Task: estimate the WC result for Bi substituting for Ta in TiTaSn4 in I4/mcm (1 in 4) (remark: doubtful: it includes the strain energy of another functional's geometry).
Answer: ΔE_sub 1.1 eV

Q: What does GGA-PBEsol give for Co substituting for Fe (site 2 of 2) in MnFe3Al4 in P4/mmm (1 in 12)?
A: The ΔE_sub is -0.6 eV.